lanthanum zirconate pyrochlore by r²SCAN+U, at the ground state's structure → estimated EC − E_5d(Ce³⁺) 0.17 eV